Calculated properties

The $\mathrm{H_{i}}$-$\mathrm{S_{As}}$ complex in ZB GaAs (spin-1/2 defect with charge +1 in a roughly C_3v configuration) was studied in r²SCAN on HSE06 geometries (remark: this charge is never the stable one), where its total arsenic spin population equals 0.20 electrons, its total gallium spin population equals 0.24 electrons, its total hydrogen spin population equals 0.23 electrons and its total sulfur spin population equals 0.32 electrons.